{"formula": "zincblende zinc(II) sulfide", "case": "H-Al pair (H_i–Al_Zn), energetically preferred configuration in each charge state", "xc": "HSE06", "remark": "the pair may not be bound; not checked against measurements", "thermodynamic transition level ε(+2/0) relative to the valence band maximum at a hydrostatic volumetric strain of -1.5% [eV]": 1.379, "thermodynamic transition level ε(+2/0) relative to the valence band maximum at a hydrostatic volumetric strain of +1.5% [eV]": 1.505, "ε(+2/0) − E_VBM at +2% (001) biaxial strain, lowest-energy orientation [eV]": 1.438, "(+2/0) charge transition level above the VBM at -1% strain under uniaxial stress along [110], most favorable defect orientation [eV]": 1.382, "(+2/0) charge transition level above the VBM at +1% strain under uniaxial stress along [110], most favorable defect orientation [eV]": 1.441}
{"formula": "AlN(10-10), with one OH on each top Al and one H on each top N", "case": "etch step *NH + HF(g) → F (on 1 Al) + *NH-H (HF splitting its H-F bond), 0.93 nm² cell", "xc": "transition-state theory on HSE06-D3(BJ)//r2SCAN+rVV10", "remark": "not checked against measurements; the surface is metastable, as it has a lower form", "log10 of the reaction rate per free site (s⁻¹) from the gas at 1 Torr and 250 °C": -9.6, "log10 of the reaction rate per free site (s⁻¹) from the gas at 1 Torr and 600 °C": -4.9, "log10(k/s⁻¹) from the adsorbed state at 25 °C": -19.6, "log10(k/s⁻¹) from the adsorbed state at 250 °C": -6.0, "log10(k/s⁻¹) from the adsorbed state at 600 °C": 1.3}
{"formula": "Hf(NEtMe)4 adsorbed on bare Ti(0001)", "case": "undissociated, 0.64 molecules/nm²", "xc": "r2SCAN+rVV10", "remark": "this method missed its lab check; the slab's magnetism is unchecked; the slab's magnetism is probably much exaggerated; at best metastable, as a reacted form is lower in r2SCAN+rVV10", "adsorption energy, negative when adsorption is favourable [eV]": -2.79}
{"formula": "ferroelectric orthorhombic hafnium dioxide", "case": "Zr-Ti pair (ZrHf–TiHf), charge -2, spin 1, about C1 symmetry, nucleus: Hf with 7 O at 2.06 to 2.23 Å, 3.38 Å from the atom with the most spin", "xc": "HSE06", "remark": "hardly checked against measurements for such a metal; the electron may be partly the host's own; the isotropic part lacks core polarization", "¹⁷⁷Hf HFC principal value A_ii (lowest in magnitude) [MHz]": 3.31, "hafnium-177 hyperfine interaction tensor eigenvalue with the middle absolute value [MHz]": 3.53, "¹⁷⁷Hf principal hyperfine coupling constant (largest in magnitude) [MHz]": 3.76}
{"formula": "wurtzite AlN with Mg and Zr substituting for 12.5% and 12.5% of all cations, respectively, and confined to every second (0001) plane", "case": "zero stress, Al36Mg6Zr6N48 supercell, homogeneous polarization switching via the layered hexagonal phase", "xc": "r2SCAN+rVV10", "remark": "this method missed its lab check; real films switch at far lower fields", "intrinsic E_c from the steepest slope of the path (forward) [MV/cm]": 22.9, "homogeneous-switching coercive field from the path's steepest slope, backward [MV/cm]": 22.9}
{"formula": "reaction CH3OH* → CH3* + OH* on Ru(0001) precovered with 1.3 dmpd per nm²", "case": "1.59 nm² cell, dmpd: 2,4-dimethylpentadienyl", "xc": "rev-vdW-DF2", "remark": "not checked against measurements", "ΔE of reaction with adsorbates at infinite separation [eV]": -0.80}
{"formula": "Ta2O5 in the amorphous state", "case": "one Ne atom, at one cell's bottleneck, in a ring of 5 Ta and 5 O atoms, centred 1.49 Å from the nearest atom of the undisturbed glass, closest contact Ne to O 2.24 Å, at the transition state", "xc": "r2SCAN+rVV10", "remark": "a learned potential made the glass; bonds of the glass change; the barrier is only a lower bound for its path; the top is approximate, as no saddle converged", "highest harmonic frequency of the guest (host atoms fixed) [cm-1]": 370, "harmonic wavenumber ν̃ of the 2nd highest guest mode in a rigid glass matrix [cm-1]": 280}
{"formula": "polar orthorhombic (Pca21) HfO2 with Y on 3.12% of the cation sites and V on 3.12% of the cation sites", "case": "stress-free, one quasi-random Hf30YVO64 cell", "xc": "r2SCAN+rVV10", "mean net Bader charge of Y [e]": 2.25, "mean net Bader charge of Hf [e]": 2.73, "mean net Bader charge of V [e]": 2.36, "mean net Bader charge of O [e]": -1.35}
{"formula": "gaseous SnF(hmds)⁺", "case": "doublet, cation of: (bis(trimethylsilyl)amido)fluorotin", "xc": "ωB97X-D3(BJ)", "charge on the Sn atom from Hirshfeld population analysis (HPA) [e]": 0.68, "charge on the F atom from Hirshfeld population analysis (HPA) [e]": -0.28, "summed Hirshfeld atomic charges of the bis(trimethylsilyl)amido ligand [e]": 0.60, "Hirshfeld spin population ρ_spin(Sn)": 0.02, "Hirshfeld spin population ρ_spin(F)": 0.02, "Hirshfeld spin population on the bis(trimethylsilyl)amido ligand": 0.96}
{"formula": "TiSi2", "sg": "Fddd", "case": "free-standing 0.87 nm thick (111) film, with a the shortest axis and c the longest, 14 atomic layers, both faces Si-terminated and cut 0.28 Å above the next Si layer, with 4.4 F atoms/nm² adsorbed in an ordered layer on the top face, 300 K, current along [10-1]", "xc": "PBEsol on rescaled r2SCAN geometries", "remark": "not checked against measurements", "Sharvin conductance per width G_Sh/W at a Fermi-level offset of -0.2 eV [G₀/nm]": 3.77, "Sharvin conductance per width G_Sh/W at a Fermi-level offset of -0.1 eV [G₀/nm]": 3.87, "Sharvin conductance per width G_Sh/W at a Fermi-level offset of +0.1 eV [G₀/nm]": 3.71, "Sharvin conductance per width G_Sh/W at a Fermi-level offset of +0.2 eV [G₀/nm]": 3.43}
{"formula": "pristine Mo(110)", "case": "band of the Mo-F stretch of F bonded to Mo and W (4 modes per cell) at the reacting site before the step WF5* → WF4* + F* (earlier: WF6 dissociates at its bond to F), lateral cell size 1.1 nm²", "xc": "PBEsol", "remark": "not checked against measurements", "absolute IR intensity A per cell (E-field perpendicular to the surface) [km/mol]": 6.2}
{"formula": "(101)-oriented alpha-cristobalite SiO2 with 4.9 Q3 Si-OH surface sites per nm²", "case": "band of the Si-O stretch of OH bonded to Hf and Si (one mode per cell) at the reacting site before the step O-HfCl(OH)2* + H2O → O-Hf(OH)3* + HCl (earlier: HfCl4 binds at O-H and loses Cl as HCl, then H2O replaces the grafted group's Cl with OH, releasing HCl (twice)), lateral cell size 1.6 nm²", "xc": "r2SCAN+rVV10", "remark": "not checked against measurements", "absolute IR intensity A per cell (E-field perpendicular to the surface) [km/mol]": 40}
{"formula": "interstitial hydrogen in amorphous indium germanium oxide (In:Ge = 5:1)", "case": "155-atom supercell, sample 4", "xc": "HSE06", "remark": "a learned potential made the glass; not checked against measurements; the RPA puts such levels lower in energy; the trap may ionise in a larger cell", "(+1/-1) charge transition level below the conduction band minimum, between the most stable site of each charge state [eV]": -0.63}
{"formula": "dissociative (e,2e) reaction of gas-phase TeH(NiPr2) leading to neutral Te(NiPr2) and the H⁺ ion", "xc": "B2GP-PLYP-D3(BJ)//ωB97X-D3(BJ)", "remark": "not checked against measurements", "thermodynamic energy threshold E_thr at 0 K [eV]": 15.89}
{"formula": "polar orthorhombic (Pca21) Hf0.5Zr0.5O2 with Zn on 3.12% of the cation sites and compensating vacancies on 1.56% of the O sites", "case": "(111) film at 0% biaxial strain, one quasi-random Zr16Hf15ZnO63 cell, uniform polarization reversal with the polar and spacer layers swapping roles", "xc": "LDA", "remark": "the same calculation in r2SCAN+rVV10 missed its lab check; real films switch at far lower fields", "intrinsic E_c from the steepest slope of the path (forward) [MV/cm]": 11.1, "homogeneous-switching coercive field from the path's steepest slope, backward [MV/cm]": 9.6}
{"formula": "amorphous In-Zn oxide (In:Zn = 2:1)", "case": "O atom (bonded to 3 In and 1 Zn; 2.79 Å from the defect) at an O vacancy (charge +2; the missing O was bonded to 4 In; nearest metals In at 2.1 Å, In at 2.3 Å, In at 2.5 Å, In at 2.6 Å and In at 3.3 Å)", "xc": "LAK on r2SCAN geometries", "remark": "such values missed their lab check; a learned potential made the glass", "¹⁷O NMR quadrupolar coupling parameter C_Q [MHz]": 2.84}
{"formula": "Ge(100)-(2×1) surface with all dimers doubly occupied by H (one per dimer atom)", "case": "recoil ejection of H from the surface, outermost H atom held by 1 H-Ge bond to the surface, recoil direction 25° from the outward normal with random open azimuth, 1.28 nm² cell, 0 K", "xc": "r2SCAN", "pre-recoil H–Ge bond distance between the kicked species and the surface [Å]": 1.55, "pre-kick Bader charge of the kicked H [e]": -0.28}
{"formula": "interstitial H atom near the interface of a Si2N2O layer on Si(001)", "case": "host a-Si2N2O, depth from interface 1: 0.8 Å, bonded neighbors: 1 Si at q = +1, 1 Si at q = -1", "xc": "HSE06", "remark": "one site in one model; this method missed its lab check", "isotropic HFCC (29Si) of the atom with the largest spin population, charge state 0 [MHz]": -315.4}
{"formula": "amorphous InGaZnO4 quenched at 270 K/ps", "case": "O atom (of a hydroxyl; neighbours Ga at 1.85 Å (which has 4 O), Zn at 2.00 Å (4 O); H at 0.974 Å; 0.97 Å from the defect) at interstitial H (charge +1; as a hydroxyl; nearest metals Ga at 2.4 Å, Zn at 2.5 Å, Ga at 3.2 Å, Ga at 3.3 Å and In at 3.4 Å), broadening of 1 eV, energy axis shifted so the ZnO peak matches experiment", "xc": "r2SCAN with a full core hole", "remark": "not checked against measurements; a learned potential made the glass", "X-ray absorption cross section at the single peak of the oxygen K edge [Mb]": 1.83}
{"formula": "clean Si(001)-2×1", "case": "band of the Ge-Si stretch of SiH bonded to two Cl and Ge (one mode per cell) at the reacting site after the step SiH2Cl2(g) → SiHCl2* + H* (at the two atoms of one dimer (bare Ge and bare Ge)), 2.4 nm² cell", "xc": "rev-vdW-DF2", "remark": "the product may have lower forms", "harm. freq. [cm-1]": 338}
{"formula": "single Zr atom adsorbed at a close-packed step of Ni(100)", "xc": "transition-state theory on RPBE", "remark": "the same calculation in r2SCAN+rVV10 missed its lab check on barriers; the adatom is metastable, as it's lower once it enters or rearranges the surface", "hop-over (roll-over) step-descent rate per path at 25 °C [s⁻¹]": 5.9e-10, "hop-over (roll-over) step-descent rate per path at 100 °C [s⁻¹]": 1.2e-05, "hop-over (roll-over) step-descent rate per path at 250 °C [s⁻¹]": 1.0, "hop-over (roll-over) step-descent rate per path at 400 °C [s⁻¹]": 560}
{"formula": "lanthanum and gadolinium co-doped monoclinic Hf0.5Zr0.5O2 (P21/c) on 6.25% and 6.25% of cation sites respectively, with 3.12% of O sites vacant for charge compensation", "case": "zero stress, one Hf14Zr14La2Gd2O62 special quasirandom structure (SQS)", "xc": "r2SCAN+rVV10", "density [g/cm^3]": 7.826, "effective polar optical phonon frequency [cm-1]": 323}
{"formula": "P-doped silica glass (PSG, atomic P/Si = 1/8, Si32P4O74 supercell)", "case": "reaction Si-O + H2S → Si-SH + H-O of one molecule with one Si-O bond, one bond chosen for product stability, 1.63 Å long, coordination 4 O at the attacked Si and 2 Si at the leaving O, angle at that O 137°", "xc": "PBE0-D3(BJ) on r2SCAN+rVV10 geometries", "remark": "barely checked against measurements; the glass is a bond-switching model; probably about 0.2 eV too low, to judge by coupled cluster on molecules", "transition-state energy relative to the gas-phase molecule and pristine glass [eV]": 2.69, "E_act with respect to the molecule's most favorable state next to the bond [eV]": 3.17}
{"formula": "Mo atom inserted into amorphous ZrSiO4", "case": "charge q = +3, E_F − E_VBM = E_g/2, mean of the per-cell minimum-energy sites", "xc": "r2SCAN", "remark": "not checked against measurements; a learned potential made the glass", "solution energy with respect to elemental bulk Mo [eV]": 1.29, "solution energy relative to a free Mo atom [eV]": -4.32}